Simulation summary

| Crystal | Space group | Method | Longitudinal elastic constant cl (input to AMSET) [GPa] |
|---|---|---|---|
| Cu2Al2Se3S | C2 | strained cells' stresses (r²SCAN) | 120 |
| OsSbTe | P21/c | strained cells' stresses (r²SCAN+rVV10) | 260 |